Relaxed structures from a DFT study of the asymmetric 12.7° tilt grain boundary about [110], (-6 6 7)/(-7 7 5) in CsCl-type NiAl

They can include metastable forms and reference structures, such as a clean host or a free molecule. Learned potentials proposed many of the starting structures, and made any amorphous part.

A form of the boundary (272 Al and 272 Ni atoms), relaxed in r2SCAN:
544
Lattice="4.05 0 -0.0008 2.025 22.3665 -0.0034 -1.9964 -9.5816 71.0513" pbc="T T T"
Al 3.038 11.183 0
Ni 3.038 1.747 0.109
Al 5.063 14.706 0.286
Ni 1.013 5.253 0.353
Ni 3.038 8.774 0.628
Al 3.038 18.224 0.557
Al 5.063 21.725 0.793
Ni 5.063 12.298 0.916
Al 1.013 2.855 1.016
Ni 3.038 15.82 1.2
Al 3.038 6.368 1.262
Al 1.013 9.891 1.545
Ni 5.063 19.334 1.469
Ni 1.013 0.465 1.7
Al 3.038 13.413 1.832
Ni 3.038 3.966 1.917
Al 5.063 16.935 2.114
Ni 1.013 7.483 2.17
Al 3.038 20.441 2.379
Ni 3.038 11.007 2.462
Al 3.038 1.57 2.6
Ni 5.063 14.526 2.744
Al 1.013 5.076 2.82
Ni 3.038 18.046 3.035
Al 3.038 8.6 3.085
Ni 5.063 21.546 3.288
Al 5.063 12.121 3.379
Ni 1.013 2.679 3.496
Ni 3.038 6.19 3.72
Al 3.039 15.644 3.66
Ni 1.013 9.716 4.006
Al 5.064 19.158 3.955
Al 1.014 0.288 4.193
Ni 3.039 13.237 4.292
Al 3.039 3.785 4.392
Al 1.014 7.306 4.625
Ni 5.064 16.758 4.58
Al 3.039 10.83 4.926
Ni 3.039 20.268 4.875
Ni 3.039 1.393 5.094
Al 5.064 14.35 5.204
Ni 1.014 4.894 5.282
Ni 3.039 8.42 5.537
Al 3.039 17.875 5.51
Ni 1.013 11.945 5.845
Al 5.064 21.374 5.786
Al 1.014 2.497 5.982
Ni 3.039 15.463 6.117
Al 3.039 6.011 6.173
Al 1.014 9.538 6.466
Ni 5.064 18.99 6.451
Ni 1.014 0.116 6.697
Al 3.039 13.054 6.754
Ni 3.039 3.61 6.866
Al 5.064 16.586 7.037
Ni 1.014 7.119 7.066
Ni 3.039 10.653 7.395
Al 3.039 20.095 7.378
Al 3.039 1.214 7.592
Al 1.014 4.711 7.741
Ni 5.064 14.166 7.66
Al 3.039 8.247 7.985
Ni 3.039 17.696 7.988
Al 1.014 11.763 8.313
Ni 5.064 21.206 8.293
Ni 1.014 2.319 8.471
Ni 3.039 5.82 8.615
Al 3.039 15.287 8.567
Ni 1.014 9.365 8.932
Al 5.064 18.819 8.949
Al 1.014 -0.066 9.212
Ni 3.039 12.884 9.222
Al 3.039 3.412 9.343
Al 1.015 6.949 9.496
Ni 5.064 16.396 9.475
Al 3.039 10.482 9.871
Ni 3.039 19.929 9.896
Ni 3.04 1.031 10.113
Al 5.064 13.989 10.112
Ni 1.015 4.524 10.186
Ni 3.04 8.058 10.411
Al 3.039 17.541 10.446
Al 3.039 -1.335 10.821
Ni 1.015 11.611 10.801
Al 1.015 2.133 10.972
Al 3.04 5.646 11.049
Ni 3.039 15.105 11.002
Al 1.015 9.206 11.396
Ni 5.064 18.67 11.497
Al 3.04 12.702 11.706
Ni 1.015 -0.235 11.776
Ni 3.04 3.257 11.818
Ni 1.014 6.756 11.883
Al 5.064 16.228 11.883
Ni 3.039 10.339 12.377
Al 3.04 19.761 12.453
Al 3.04 0.88 12.623
Al 1.015 4.354 12.649
Ni 5.065 13.816 12.559
Al 3.04 7.926 12.804
Ni 3.04 17.33 12.875
Al 1.015 11.44 13.295
Ni 3.04 -1.462 13.358
Ni 1.015 1.977 13.503
Ni 3.04 5.489 13.458
Al 3.04 14.88 13.478
Ni 1.015 9.08 13.903
Al 5.064 18.512 13.974
Ni 5.065 16.051 14.187
Al 3.04 3.121 14.299
Al 1.015 6.63 14.269
Ni 3.04 12.503 14.256
Al 1.015 -0.468 14.37
Al 3.04 10.118 14.887
Al 1.015 13.713 15.022
Ni 3.041 0.767 15.13
Ni 1.016 4.248 15.103
Ni 3.04 7.696 15.106
Al 3.04 16.945 15.254
Ni 3.041 19.452 15.608
Ni 1.015 11.267 15.793
Al 3.041 5.421 15.907
Al 1.016 1.898 15.999
Ni 3.041 14.583 16.015
Al 3.04 -1.485 16.057
Al 1.016 8.896 16.429
Ni 1.016 6.505 16.595
Ni 5.065 15.944 16.623
Al 3.04 12.292 16.71
Ni 3.041 3.1 16.777
Al 5.065 18.341 16.775
Ni 1.016 -0.452 17.002
Ni 3.042 7.868 17.393
Ni 3.041 17.358 17.484
Al 1.016 4.331 17.561
Al 3.041 0.844 17.726
Al 1.016 13.867 17.714
Al 3.041 10.074 18.199
Al 3.041 19.686 18.216
Ni 3.041 5.614 18.305
Ni 3.041 15.103 18.436
Ni 1.016 2.08 18.486
Ni 1.016 11.555 18.544
Ni 3.041 -1.361 18.826
Al 1.016 7.017 18.863
Al 5.066 16.443 18.946
Al 3.041 3.386 19.243
Al 1.016 -0.108 19.546
Al 3.041 12.844 19.452
Ni 3.04 8.143 19.738
Ni 3.04 17.597 19.841
Ni 1.016 4.718 19.969
Al 1.015 9.463 20.074
Ni 1.016 14.151 20.115
Al 5.065 18.899 20.158
Ni 3.041 1.176 20.252
Ni 3.04 10.7 20.634
Al 3.041 5.949 20.678
Ni 1.015 -2.242 20.756
Al 3.041 15.403 20.813
Al 1.016 2.462 20.975
Al 1.016 11.966 21.247
Ni 1.016 7.282 21.312
Al 3.041 -0.98 21.41
Ni 5.066 16.733 21.432
Ni 3.041 3.736 21.696
Ni 3.041 13.204 21.91
Al 3.041 8.559 22.004
Ni 1.016 0.265 22.059
Al 3.041 17.993 22.131
Al 1.016 5.04 22.399
Ni 1.016 9.828 22.548
Al 1.016 14.505 22.584
Ni 5.066 19.257 22.686
Al 3.041 1.542 22.766
Ni 3.042 6.341 23.072
Al 3.041 11.08 23.135
Ni 3.042 15.792 23.229
Al 1.016 -1.863 23.287
Ni 1.016 2.825 23.453
Al 1.017 7.619 23.731
Ni 1.017 12.329 23.767
Ni 3.041 -0.622 23.93
Al 5.067 17.058 23.887
Al 3.041 4.116 24.149
Ni 3.042 8.907 24.384
Al 3.041 13.606 24.394
Ni 3.042 18.337 24.54
Al 1.016 0.649 24.581
Ni 1.016 5.409 24.835
Al 1.017 10.167 24.984
Ni 1.016 14.868 25.048
Al 3.042 -2.773 25.148
Ni 3.041 1.917 25.247
Al 3.042 6.688 25.5
Ni 3.042 11.432 25.601
Al 3.042 16.14 25.691
Ni 1.017 -1.517 25.775
Al 1.017 3.201 25.924
Ni 1.017 7.975 26.152
Al 1.017 12.699 26.228
Ni 5.067 17.414 26.336
Al 3.042 -0.248 26.417
Ni 3.042 4.482 26.606
Al 3.042 9.247 26.802
Ni 3.042 13.957 26.866
Al 3.042 18.68 26.982
Ni 1.017 1.015 27.06
Al 1.017 5.766 27.274
Ni 1.017 10.522 27.425
Al 1.017 15.231 27.508
Ni 3.042 -2.417 27.611
Al 3.042 2.29 27.726
Ni 3.042 7.047 27.937
Al 3.042 11.785 28.058
Ni 3.042 16.499 28.149
Al 1.017 -1.152 28.247
Ni 1.017 3.569 28.388
Al 1.017 8.326 28.588
Ni 1.018 13.054 28.686
Al 5.067 17.768 28.793
Ni 3.043 0.112 28.89
Al 3.042 4.846 29.059
Ni 3.042 9.601 29.239
Al 3.043 14.32 29.328
Ni 1.018 -3.328 29.435
Al 1.018 1.384 29.538
Ni 1.018 6.127 29.722
Al 1.018 10.871 29.873
Ni 1.018 15.587 29.967
Al 3.043 -2.062 30.071
Ni 3.043 2.655 30.19
Al 3.043 7.403 30.379
Ni 3.043 12.141 30.511
Al 3.043 16.856 30.608
Ni 1.018 -0.795 30.713
Al 1.018 3.931 30.853
Ni 1.018 8.68 31.035
Al 1.018 13.408 31.146
Ni 5.068 18.123 31.251
Al 3.043 0.477 31.355
Ni 3.043 5.207 31.513
Al 3.043 9.955 31.681
Ni 3.043 14.675 31.788
Al 1.018 -2.974 31.891
Ni 1.018 1.744 32.003
Al 1.018 6.484 32.173
Ni 1.018 11.226 32.326
Al 1.019 15.944 32.426
Ni 3.043 -1.704 32.529
Al 3.044 3.019 32.655
Ni 3.044 7.764 32.828
Al 3.044 12.495 32.964
Ni 3.044 17.213 33.067
Al 1.019 -0.435 33.173
Ni 1.019 4.293 33.311
Al 1.019 9.037 33.483
Ni 1.019 13.765 33.604
Al 3.044 -3.883 33.708
Ni 3.044 0.834 33.815
Al 3.044 5.57 33.969
Ni 3.044 10.312 34.132
Al 3.044 15.033 34.245
Ni 1.019 -2.614 34.348
Al 1.019 2.107 34.463
Ni 1.019 6.847 34.625
Al 1.019 11.582 34.778
Ni 1.019 16.303 34.883
Al 3.044 -1.347 34.989
Ni 3.044 3.379 35.113
Al 3.045 8.121 35.282
Ni 3.045 12.853 35.42
Al 3.045 17.571 35.521
Ni 1.02 -0.078 35.629
Al 1.02 4.655 35.767
Ni 1.02 9.396 35.937
Al 1.02 14.122 36.061
Ni 3.045 -3.528 36.167
Al 3.045 1.193 36.272
Ni 3.045 5.929 36.424
Al 3.045 10.669 36.587
Ni 3.045 15.39 36.702
Al 1.02 -2.258 36.805
Ni 1.02 2.463 36.917
Al 1.02 7.206 37.081
Ni 1.02 11.941 37.235
Al 1.02 16.659 37.342
Ni 3.045 -0.989 37.446
Al 3.045 3.738 37.567
Ni 3.046 8.482 37.739
Al 3.045 13.21 37.877
Ni 1.02 -4.438 37.983
Al 1.021 0.28 38.086
Ni 1.02 5.012 38.222
Al 1.021 9.757 38.395
Ni 1.021 14.479 38.521
Al 3.046 -3.169 38.624
Ni 3.046 1.549 38.724
Al 3.046 6.291 38.877
Ni 3.046 11.032 39.046
Al 3.046 15.749 39.158
Ni 1.021 -1.899 39.262
Al 1.021 2.821 39.369
Ni 1.021 7.568 39.536
Al 1.021 12.299 39.695
Ni -1.004 -5.348 39.799
Al 3.046 -0.632 39.903
Ni 3.046 4.095 40.015
Al 3.046 8.845 40.197
Ni 3.046 13.571 40.336
Al 1.021 -4.08 40.442
Ni 1.021 0.634 40.539
Al 1.021 5.372 40.67
Ni 1.021 10.12 40.859
Al 1.021 14.838 40.978
Ni 3.046 -2.811 41.082
Al 3.046 1.904 41.177
Ni 3.046 6.648 41.328
Al 3.047 11.392 41.512
Ni 3.047 16.104 41.614
Al 1.021 -1.545 41.722
Ni 1.022 3.174 41.81
Al 1.022 7.929 41.99
Ni 1.022 12.664 42.159
Al -1.003 -4.992 42.256
Ni 3.047 -0.278 42.364
Al 3.047 4.45 42.461
Ni 3.047 9.207 42.662
Al 3.047 13.927 42.802
Ni 1.022 -3.723 42.901
Al 1.022 0.991 42.992
Ni 1.022 5.728 43.113
Al 1.022 10.486 43.324
Ni 1.022 15.193 43.438
Al 3.047 -2.456 43.542
Ni 3.047 2.253 43.625
Al 3.047 7.009 43.775
Ni 3.047 11.76 43.989
Al 1.022 -5.905 44.067
Ni 1.022 -1.182 44.184
Al 1.022 3.529 44.247
Ni 1.022 8.294 44.444
Al 1.022 13.024 44.632
Ni -1.003 -4.639 44.714
Al 3.047 0.077 44.821
Ni 3.047 4.801 44.898
Al 3.048 9.575 45.126
Ni 3.048 14.293 45.275
Al 1.023 -3.364 45.359
Ni 1.022 1.344 45.448
Al 1.023 6.088 45.55
Ni 1.023 10.858 45.803
Al 1.022 15.549 45.902
Ni 3.048 -2.093 46.002
Al 3.047 2.608 46.066
Ni 3.048 7.366 46.215
Ni 1.022 -5.562 46.509
Al 3.048 12.126 46.469
Al 1.023 -0.83 46.655
Ni 1.022 3.869 46.666
Al 1.023 8.66 46.901
Ni 1.023 13.398 47.12
Al -1.002 -4.282 47.163
Ni 3.048 0.447 47.283
Al 3.048 5.156 47.319
Ni 3.048 9.95 47.597
Ni 1.023 -3.017 47.821
Al 3.048 14.638 47.762
Al 1.023 1.695 47.915
Ni 1.022 6.435 47.977
Al 1.023 11.233 48.284
Ni -1.002 -6.481 48.363
Al 3.048 -1.73 48.465
Ni 3.048 2.948 48.502
Al 3.048 7.735 48.65
Al 1.023 -5.218 48.919
Al 1.023 4.217 49.045
Ni 3.048 12.511 48.991
Ni 1.023 -0.429 49.14
Ni 1.023 9.04 49.354
Ni -1.002 -3.958 49.617
Al 1.023 13.756 49.64
Ni 3.048 5.494 49.737
Al 3.048 0.81 49.803
Al 3.048 10.313 50.075
Al 1.023 -2.627 50.237
Ni 3.049 15.017 50.294
Ni 1.024 2.076 50.416
Al 1.023 6.827 50.372
Ni 1.023 11.599 50.798
Al -1.001 -6.123 50.892
Ni 3.048 -1.375 50.935
Al 3.049 3.312 50.976
Ni 3.048 8.057 51.081
Ni 1.024 -4.822 51.209
Ni 1.024 4.633 51.311
Al 3.048 12.884 51.504
Al 1.023 -0.069 51.598
Al 1.023 9.39 51.807
Al -1.002 -3.667 52.104
Al 3.048 5.759 52.186
Ni 1.023 14.136 52.224
Ni 3.048 1.22 52.505
Ni 1.023 -2.327 52.614
Ni 3.048 10.695 52.563
Ni 1.023 7.161 52.744
Al 1.023 -6.91 52.834
Al 1.023 2.701 52.85
Al 3.048 -1.091 53.336
Al 1.023 11.932 53.323
Al 3.048 8.445 53.488
Ni 1.023 -4.583 53.565
Ni 1.023 4.908 53.657
Ni 3.049 13.228 54.048
Al -1.001 -5.565 54.274
Al 1.024 0.483 54.34
Ni 1.023 9.675 54.272
Ni -1.001 -3.168 54.427
Ni 3.048 6.27 54.455
Al 3.048 3.88 54.62
Ni 1.024 -1.807 55.034
Al 1.024 14.261 54.993
Al 1.023 7.354 55.143
Al 3.048 10.878 55.051
Ni 3.049 1.509 55.256
Ni 1.023 -6.677 55.442
Al 1.025 -4.17 55.795
Ni 1.024 5.08 55.944
Ni 3.049 8.527 55.947
Ni 1.023 12.009 55.92
Al 3.049 -0.937 56.028
Al 1.024 2.657 56.163
Al 3.049 13.244 56.68
Ni 1.024 0.272 56.793
Al 3.049 6.145 56.781
Al 1.024 9.654 56.751
Ni -1.001 -3.275 56.863
Al -1 -5.736 57.076
Ni 3.049 3.696 57.147
Ni 3.049 10.799 57.547
Al 1.024 -2.104 57.571
Ni 1.024 7.286 57.591
Ni 1.024 14.238 57.691
Al 3.049 1.336 57.755
Ni 1.025 -4.554 58.175
Al 1.025 4.85 58.245
Al 3.049 8.422 58.401
Al 1.024 11.895 58.427
Ni -1.001 -1.041 58.491
Al 1.025 -6.986 58.596
Ni 1.025 2.436 58.673
Al -1 -3.453 59.167
Ni 3.05 6.019 59.167
Ni 1.025 9.518 59.232
Al 1.024 0.074 59.343
Ni 3.05 13.011 59.274
Ni -1 -5.894 59.553
Al 3.049 3.569 59.653
Ni 1.025 -2.33 60.048
Al 1.024 7.129 60.001
Al 3.049 10.643 60.077
Ni 3.05 1.165 60.249
Al 1.025 14.11 60.228
Al 1.025 -4.765 60.604
Ni 1.024 4.717 60.639
Al -1 -1.213 60.937
Ni 3.049 8.251 60.864
Ni 1.024 11.745 60.937
Ni 1.025 -7.153 61.153
Al 1.025 2.294 61.179
Ni -1 -3.621 61.574
Al 3.05 5.826 61.554
Al 1.025 9.363 61.707
Ni 1.025 -0.109 61.828
Al 3.05 12.841 61.837
Al -1 -6.044 62.101
Ni 3.05 3.411 62.118
Ni 1.025 6.955 62.434
Al 1.025 -2.512 62.482
Ni 3.05 10.456 62.578
Al 3.05 1.012 62.736
Ni -1 -8.43 62.756
Ni 1.025 -4.92 63.062
Al 1.025 4.528 63.065
Al 3.05 8.064 63.309
Ni -1 -1.391 63.39
Al 1.025 11.562 63.458
Al 1.025 -7.319 63.672
Ni 1.025 2.123 63.655
Al -1 -3.81 64.012
Ni 3.05 5.656 63.983
Ni 1.025 9.165 64.183
Al 1.025 -0.279 64.295
Ni 3.05 12.66 64.352
Ni -1 -6.215 64.599
Al 3.05 3.238 64.583
Ni 1.025 -2.688 64.933
Al 1.025 6.765 64.876
Al 3.05 10.279 65.068
Ni 3.051 0.83 65.205
Al -1 -8.599 65.264
Al 1.025 -5.099 65.539
Ni 1.026 4.356 65.512
Al -1 -1.575 65.845
Ni 3.05 7.881 65.768
Ni 1.025 11.383 65.955
Al 1.026 1.946 66.124
Ni 1.025 -7.493 66.174
Al 3.051 5.469 66.425
Ni -0.999 -3.982 66.47
Al 1.026 8.991 66.657
Ni 1.026 -0.462 66.758
Al 3.051 12.488 66.857
Ni 3.051 3.059 67.044
Al -0.999 -6.382 67.095
Ni 1.026 6.586 67.329
Al 1.026 -2.868 67.389
Ni 3.051 10.097 67.553
Al -0.999 0.654 67.67
Ni -0.999 -8.771 67.761
Ni 1.026 -5.27 68.015
Al 1.026 4.176 67.964
Al 3.051 7.699 68.229
Ni -0.999 -1.75 68.306
Al 1.026 11.206 68.449
Ni 1.026 1.769 68.587
Al 1.026 -7.666 68.67
Al -0.999 -4.159 68.936
Ni 3.051 5.293 68.879
Ni 1.026 8.81 69.132
Al 1.026 -0.637 69.218
Ni 3.051 12.31 69.35
Al 3.051 2.884 69.505
Ni -0.999 -6.559 69.581
Al 1.026 6.408 69.787
Ni 1.026 -3.044 69.85
Al 3.051 9.921 70.034
Ni -0.999 0.478 70.134
Al -0.999 -8.95 70.256
Ni 1.027 4.001 70.422
Al 1.027 -5.449 70.492
Ni 3.051 7.523 70.697
Al -0.998 -1.931 70.763
Ni 1.026 11.028 70.941
